Simulation summary

We ran OFR2 on a molybdenum-for-hafnium substitution in HfS3 (space group P21/m) (1 in every 8 substituted) (remark: doubtful: it includes the strain energy of another functional's geometry) and found that its substitution energy is 3.62 eV.
When Cu substituting for Fe in BaFeAl3 (space group Pm-3m) (1 in 7) is calculated with r2SCAN+rVV10 (remark: doubtful: it includes the strain energy of another functional's geometry), the substitution energy is 0.92 eV.
When a phosphorus-for-nitrogen substitution (next to 4 Al and 2 In) in Sc2InAl3N6 (space group Pmm2) (1 in every 24 substituted) is calculated with DFT-r2SCAN, the substitution energy is 3.75 eV.
We ran DFT-HSE06 on a bismuth-for-titanium substitution (14-fold site) in Ti2Ni (space group Fd-3m) (1 in every 16 substituted) and found that its substitution energy is 0.38 eV.
We ran r2SCAN+rVV10 on an antimony-for-molybdenum substitution in TiMoS2Te2 (space group P-6m2) (1 in every 4 substituted) and found that its substitution energy is 3.03 eV.
We ran DFT-PBEsol on Si substituting for Bi in Ag2SnBiTe4 (space group P2/m) (1 in 4) and found that its substitution energy is 0.84 eV.
When a gallium-for-indium substitution in Ti2InN (space group R-3m) (1 in every 7 substituted) is calculated with PET-OMat-S (machine-learned potential), the substitution energy is -0.30 eV.
When a sulfur-for-tellurium substitution in SbTeI (space group C2/m) (1 in every 12 substituted) is calculated with r2SCAN+D3(BJ), the substitution energy is -0.29 eV.
We ran r2SCAN+D4 on H substituting for O (site 3 of 3) in MgSeO4 (space group Pnma) (1 in 32) and found that its substitution energy is 3.63 eV.
We ran r2SCAN+D3(BJ) on P substituting for Se (site 2 of 4) in HfZrSn2Se8 (space group P-3m1) (1 in 24) (remark: doubtful) and found that its substitution energy is 2.14 eV.
We ran DFT-r2SCAN on B substituting for P in SrScP (space group P4/nmm) (1 in 8) and found that its substitution energy is 3.14 eV.
When a copper-for-zinc substitution (site 6 of 7) in CdZn7Te8 (space group Cm) (1 in every 21 substituted) is calculated with PET-MAD-S 1.6 (machine-learned potential), the substitution energy is 1.19 eV.
When Al substituting for Mg (next to 4 Ag and 4 Mg) in Mg2LaAg (space group F-43m) (1 in 16) is calculated with DFT-HSE06, the substitution energy is -0.26 eV.
We ran DFT-HSE06 on a platinum-for-gold substitution (next to 8 Au and 4 Cu) in Au4Cu (space group I4/mmm) (1 in every 20 substituted) (remark: doubtful: it includes the strain energy of another functional's geometry) and found that its substitution energy is -0.22 eV.
When a lithium-for-palladium substitution in Y2Pd2In (space group P4/mbm) (1 in every 12 substituted) is calculated with optPBE-vdW (remark: doubtful: it includes the strain energy of another functional's geometry), the substitution energy is 1.68 eV.
We ran r2SCAN+rVV10 on a palladium-for-lead substitution (site 1 of 2) in Pb3O4 (space group Pbam) (1 in every 12 substituted) and found that its substitution energy is 1.64 eV.